Calculated properties

When (0001)-oriented AlN with NH2 (θ = 0.75) and NH3 (θ = 0.25) preadsorbed on separate top Al atoms, plus HCl adsorbed at an areal density of 4.0 × 10¹⁴ cm⁻² (A = 1.00 nm² per surface cell) is calculated with r²SCAN+rVV10 (remark: the polar slab has an unscreened field), the mean net atomic charge (Bader) before modification, surface Al that gains 1 added Cl neighbors is 2.50 e, the ⟨q_Bader⟩ after modification, surface Al coordinated by 1 added Cl is 2.49 e, the pre-modification average Al–N back-bond distance (bonds that remain unbroken) at surface Al sites that bind 1 added Cl is 1.898 angstrom and the avg. Al-N back bond length, modified surface, intact bonds, surface Al with 1 added Cl is 1.879 angstrom.
When a t-HfO2 (112) slab in vacuum (P42/nmc, 7 cation layers) (indices in the a, b, c = 3.6, 3.6, 5.2 Å setting, adsorbate-free) is calculated with HSE06 on r²SCAN+rVV10 geometries (remark: not checked against measurements; the k-mesh can miss a band edge), the average ionization potential of the two surfaces is 7.37 eV and the mean electron affinity of the two faces is 1.90 eV.
We ran RPBE//rev-vdW-DF2 on the reaction Rh(acac)(cod)* → Rh(acac)* + cod* on Rh(211) precovered with 7.3 CO per nm² (1.78 nm² cell, acac: acetylacetonate, cod: 1,5-cyclooctadiene) (remark: the clean surface was searched harder than the layer; DFT didn't follow the whole path; it binds differently on the clean surface) and found that its transition-state energy relative to that on the clean surface, both referenced to the gas phase is 5.53 eV.
When P on In's site (charge 0; 0.4 Å into the InP from the interface; nearest its centre are P at 0.0 Å, O at 1.5 Å and O at 1.7 Å) in a stack of Al2O3-covered, indium-terminated InP(001) is calculated with PBEsol on HSE06 geometries (remark: atoms' shifts narrowly missed their lab check; one small model of the interface; this charge may be bound only by the small cell), the O 1s ΔBE due to the defect (initial state, single atom, r = 1.5 Å from the defect centre) is 0.20 eV, the O 1s ΔBE due to the defect (initial state, single atom, r = 1.7 Å from the defect centre) is 1.37 eV, the P 2p ΔBE due to the defect (initial state, single atom, r = 2.4 Å from the defect centre) is 0.03 eV, the Al 2p ΔBE due to the defect (initial state, single atom, r = 2.9 Å from the defect centre) is 0.04 eV, the O 1s ΔBE due to the defect (initial state, single atom, r = 3.0 Å from the defect centre) is -1.11 eV and the P 2p ΔBE due to the defect (initial state, single atom, r = 3.0 Å from the defect centre) is -0.62 eV.
When HfSSe(Se-Hf-S)/ZrS2 on sliding AbC AcB → AbC BaC, HfSSe on top and its atoms listed from the bottom (sites labeled bottom to top, uppercase for anions and lowercase for cations, strained to the same lattice parameter) is calculated with r²SCAN+rVV10 (remark: not checked against measurements), the interlayer binding energy per unit area for the AbC AcB stacking is 16.47 meV Å⁻², the ΔE_slide out of the AbC AcB stacking configuration is 14.28 meV per unit cell, the sliding barrier per area out of AbC AcB stacking is 1.216 meV Å⁻², the ΔE_slide out of the AbC BaC stacking configuration is 10.20 meV per unit cell and the ideal interlayer shear strength for sliding from AbC AcB stacking is 273 MPa.
We ran LAK with a full core hole on r²SCAN geometries on the O atom (of those within 4 Å) whose 1s level changes most at an O vacancy (charge +2) in amorphous In-Ga-Zn oxide (In:Ga:Zn = 3:1:2) (remark: such values missed their lab check; a learned potential made the glass; some sites aren't minima in HSE06; some sites include a lasting rearrangement of the glass) and found that its 3-site average of the K-shell photoabsorption threshold E_th of O in 3-fold In coordination (0.25 Mb crossing, 1 eV smearing, calibrated to the experimental ZnO peak position) is 530.63 eV, its onset energy E_onset of the O K absorption edge at 0.25 Mb (average of the 3 sites with a first coordination shell of 1 In, 1 Ga and 1 Zn, 1 eV broadening, calibrated against the measured ZnO peak) is 531.75 eV, its E_centroid (O K-edge XAS, 528–548 eV, 1 eV broadening, calibrated to expt. ZnO peak, avg. of 29 sites) is 538.35 eV, its lowest O K-edge XAS centroid among 29 sites (528–548 eV window, 1 eV broadening, aligned to the experimental peak of ZnO) is 537.77 eV, its highest O K-edge XAS centroid among 29 sites (528–548 eV window, 1 eV broadening, aligned to the experimental peak of ZnO) is 538.91 eV and its dispersion (1 s.d.) of oxygen K-edge X-ray absorption centroids across 29 sites is 0.25 eV.
When the reaction Si3H8* → SiH3SiH2SiH2* + H* on Ni/Si-terminated NiSi(010) (axes b < a < c) is calculated with rev-vdW-DF2 (remark: not checked against measurements; an adsorbate has partly split), the reaction energy for separately adsorbed reactants and products is -1.00 eV.
When interstitial O near the interface of SiO2 on Si0.75Ge0.25(001) strained to Si (1.9 Å into the amorphous SiO2 from interface 1, bonded to 1 Ge + 2 Si at charge +1, bonded to 2 Si at charge -2) is calculated with HSE06 (remark: one site in one model), the total spin moment in charge state -1 is 1 μB, the shortest bond length of the O atom, to Si, charge state -1 is 1.609 angstrom, the IAO charge on the oxygen atom (q = -1) is -0.94 e and the largest Hirshfeld atomic magnetic moment, on Ge, in charge state -1 is 0.45 μB.
We ran LAK on r²SCAN geometries on the metal atom (of those within 4 Å) whose 1s level changes most at an O vacancy (charge +2) in amorphous In-Ga-Zn oxide (In:Ga:Zn = 1:1:2) (remark: such values missed their lab check; a learned potential made the glass; some sites include a lasting rearrangement of the glass) and found that its average absolute value of e²qQ/h (C_Q) for ⁶⁷Zn at 22 such sites occupied by zinc is 49.0 MHz, its minimum magnitude of the ⁶⁷Zn quadrupolar coupling constant C_Q over 22 sites where that atom is Zn is 15.7 MHz, its maximum magnitude of the ⁶⁷Zn quadrupolar coupling constant C_Q over 22 sites where that atom is Zn is 62.3 MHz, its variability (1 SD) in the magnitude of the ⁶⁷Zn QCC (C_Q) across 22 Zn-occupied sites is 10.8 MHz, its size of the quadrupole coupling C_Q of ⁶⁷Zn, mean over the 18 sites where it's bonded to 3 O is 53.1 MHz and its size of the quadrupole coupling C_Q of ⁶⁷Zn, mean over the 3 sites where it's bonded to 4 O is 35.6 MHz.
We ran DD-r²SCAN + one-dimensional multiphonon theory with HSE06 coupling on P on N's site next to a vacancy of Ga in wurtzite GaN (P63mc) (net spin 1 μB at charge -2 and 0 μB at charge -3) (remark: the same atoms are lower as another defect; such values missed their lab check badly, and real capture can be far faster) and found that its σ_n (direct multiphonon, 300 K, q = -2) is 1.4e-19 cm².
We ran harmonic transition-state theory on RPBE//rev-vdW-DF2 on the reaction SiH3CH3* → CH3* + SiH3* on Ru/Si-terminated CsCl-type RuSi(110) precovered with 3.1 PF3 per nm² (lateral cell area: 0.97 nm²) (remark: it may split as it lands; the surface itself rearranges) and found that its log10 k_fwd (s⁻¹) at 200 °C is -2.7, its log10 k_fwd (s⁻¹) at 300 °C is 0.0 and its log10 k_fwd (s⁻¹) at 400 °C is 1.9.
When a Zn atom (bonded to 4 O; 3.48 Å from the defect) at interstitial H (charge -1; as H on metal; nearest metals Zn at 1.6 Å, Zn at 1.7 Å, Zn at 2.9 Å, Zn at 3.1 Å and Zn at 3.2 Å) in amorphous In-Ga-Zn oxide (In:Ga:Zn = 1:3:6) is calculated with r2SCAN (remark: not checked against measurements; a learned potential made the glass; usually not the lowest form at this charge; includes a lasting rearrangement of the glass; without the cell's charged background, about 0.2 eV higher per unit of positive charge; with the core hole its sign may differ), the initial-state ΔBE(Zn 1s) vs. the Zn mean in the defect-free film is 0.12 eV and the change in the atom's initial-state Zn 1s binding energy on introducing the defect is 0.01 eV.
We ran r²SCAN ΔSCF on r²SCAN+rVV10 geometries on a C atom (bonded to 3 H and Si; one of 3 alike) of intact adsorbed SiMe3(OH) on clean Cu(111) surface (adsorption density 1.14 nm⁻²) (remark: its lab check passed, but had no case like this; the hole is probably overscreened in this small cell) and found that its binding energy of the C 1s photoemission line (zero at the Fermi level, calibrated using one measured line) is 284.25 eV.
We ran HSE06 on r²SCAN geometries on 4H-SiC (space group P6₃mc) in which Mg replaces 6.25% of the Si atoms (3.0×10²¹ cm⁻³) (periodically repeated neutral dopants, k site coordinated by 4 C, r2SCAN lattice constants of the pristine host, site symmetry 3m, no SOC) (remark: not checked against measurements; another form is close in energy, and other methods may prefer it; the valence band edge is ill-defined) and found that its doping-induced shift of the lowest level of the split valence band edge (minority spin) is -0.164 eV, its spectral weight of the lowest-energy component of the split valence band maximum in the minority-spin channel is 73 %, its doping-induced energy shift of the second-lowest VBM sublevel, minority spin is 2.179 eV and its host VBM character of the second-lowest VBM-derived minority-spin level is 19 %.
When a Ga atom (bonded to 4 O; 3.96 Å from the defect) at an O vacancy (charge 0; the missing O was bonded to 2 Ga and 1 Zn; nearest metals Ga at 1.5 Å, Ga at 1.6 Å, Zn at 2.4 Å, Zn at 3.1 Å and Ga at 3.2 Å) in amorphous GaZnO_x (Ga/Zn = 2/1) is calculated with r2SCAN (remark: such values missed their lab check; a learned potential made the glass), the gallium-71 quadrupolar coupling C_Q is 17.2 MHz and the η_Q is 0.06.
We ran PBE0-D3(BJ)/SMD//B3LYP-D4 on the aqueous cleavage of the Si-O bond of Si(CH3)F2-OSiH3 (a cluster model of a low-k organosilicate) by water (helped by H3PO4) (3 further explicit waters, etchant at 1 mol/L, associative path) (remark: this method missed its lab check; the change with temperature is unreliable) and found that its log10 of the pseudo-first-order Eyring rate constant per bond in s⁻¹ at 80 °C and 1 mol/L etchant is 2.5 and its log10 of the pseudo-first-order Eyring rate constant per bond in s⁻¹ at 160 °C and 1 mol/L etchant is 2.5.
We ran HSE06 on r²SCAN geometries on CrSi2 (P6222) (C40-type, [2-1-10] tensile loading, transverse and shear stresses relaxed) (remark: on a coarse k-mesh that may miss the band edges) and found that its E_g at the highest stress reached with r2SCAN is 0.63 eV.
When the etch step (*N)2(*NH)SiBr + HCl(g) → (*N)2(*NH)SiCl + HBr(g) (HCl replacing Br) on (0001) surface of β-Si3N4 terminated by NH2 (6.0 nm⁻²) and NH (6.0 nm⁻²) (1.50 nm² slab model) is calculated with HSE06-D3(BJ)//r²SCAN+rVV10 (remark: not checked against measurements), the reaction energy from separated reactants to separated products is 0.03 eV.
We ran HSE06 on r²SCAN geometries on an In atom (bonded to 6 O at 2.04 to 2.39 Å) in a-In–Ga–Zn–O with cation ratio In:Ga:Zn = 3:2:1 (defect-free quenched configuration #5) (remark: such values missed their lab check, which had only other elements; a learned potential made the glass) and found that its ¹¹⁵In C_Q is -285 MHz.
We ran r²SCAN+rVV10 with HSE06 band edges on a nitrogen interstitial defect (N_i) in 2H-MoTe2 (P63/mmc) (dopant-favourable growth limit, μ_N − μ_N(elemental) = -1.03 eV) (remark: a lower state may be missing; not checked against measurements) and found that its formation energy (charge +2, Fermi level at VBM) is 2.62 eV, its formation energy (charge +1, Fermi level at VBM) is 2.50 eV, its formation energy (charge 0, Fermi level at VBM) is 2.99 eV and its formation energy for E_F in the middle of the band gap is 2.99 eV.
When the band of the bend of OH bonded to Si (mixed with the Si-O stretch of OH bonded to Si; motion of the slab's own bonds; 2 modes per cell) at the reacting site before the step O-H* + SiMe3(OMe) → O-SiMe2(OMe)* + CH4 on hydroxylated α-cristobalite SiO2(101) (single silanols, 4.9 OH/nm²) (A_cell = 1.6 nm²) is calculated with rev-vdW-DF2 (remark: such values missed their lab check in r2SCAN+rVV10), the harmonic band position averaged over modes with intensities as weights is 977 cm^-1.
When vanadium (V, which isn't a vacancy) on Al's site in Al2SbAs (P-4m2) (an ordered alloy, with the pure elements as reservoirs) is calculated with r²SCAN+rVV10 with HSE06 band edges (remark: not checked against measurements), the formation energy for E_F in the middle of the band gap is 1.16 eV and the favored charge state for the Fermi level at the gap center is 0.00 e.
We ran binary-encounter-Bethe (BEB) theory on G0W0 levels//ωB97X-D3(BJ) on gaseous c-C5H10 (name: cyclopentane) (remark: not checked against measurements) and found that its Maxwellian electron-impact ionization rate coefficient at T_e = 2 eV is 2.2e-16 m³/s, its Maxwellian electron-impact ionization rate coefficient at T_e = 3 eV is 2.2e-15 m³/s, its Maxwellian electron-impact ionization rate coefficient at T_e = 5 eV is 1.7e-14 m³/s and its Maxwellian electron-impact ionization rate coefficient at T_e = 10 eV is 9.4e-14 m³/s.
When the second transition state in the aqueous cleavage of the Si-C bond of Si(OSiH3)(OH)2-CH3 (a cluster model of a low-k organosilicate) by F⁻ with NH4⁺ (3 further explicit waters, etchant at 1 mol/L, its parts already together, associative path; at this point: Si-C breaks and H transfer) is calculated with ωB97M-V/SMD//B3LYP-D4, the Si-C WBO (bond to leaving group) is 0.24, the IAO charge on the central Si atom is 1.91 e and the leaving-carbon IAO charge is -0.99 e.